DFT results

LAK gives tetragonal Fe₂B a net moment of 1.69 μB per atom. When it is measured, the saturation moment per atom is 1.27 μB (CuAl2 type).